aqueous conversion of [ScBr(H2O)5]²⁺ (octahedral, singlet) to [ScBr(H2O)7]²⁺ (square antiprismatic, singlet), balanced by liquid water by LC-ωPBE-D3(BJ)/SMD//B3LYP-D4 with no outer waters (remark: not checked against measurements) -> ΔG° at 25 °C 26.5 kJ mol⁻¹
the aqueous conversion of [Ti(SO4)(H2O)5]⁺ (octahedral, doublet, ligand bound by 1 sulfuryl O) to [Ti(SO4)(H2O)4]⁺ (octahedral, doublet, ligand bound by 2 sulfuryl O), balanced by liquid water; ligand, in any protonation state: sulfate by r2SCAN-D4/SMD//B3LYP-D4 with no outer waters (remark: not checked against measurements) -> ΔG° at 25 °C 14.6 kJ mol⁻¹